DFT results

According to r²SCAN on r²SCAN+rVV10 geometries, a Si atom (bonded to 3 Cl and Si, and to Si of the surface) of intact adsorbed Si2Cl6 on clean Si(100)-p(2×2) with buckled dimers (coverage 0.85 per nm²) (remark: at best metastable, as a reacted form is lower) has a ground-state QTAIM charge of Si of 1.93 e, a Bader atomic charge q(Si) in the core-hole final state, hole charge counted of 0.84 e and a Bader electron gain ΔN of the adsorbate in response to core ionization (overestimates the transferred charge) of 0.75.